formula	symmetry	theory	remark	energy of mixing from InGaAlBAs4 and InGaAlBN4 in the I-4 structure [meV/atom]
Al1 As2 B1 Ga1 In1 N2	P1	DFT-PBEsol	doubtful: the cell and its end members may not have kept one structure	119.7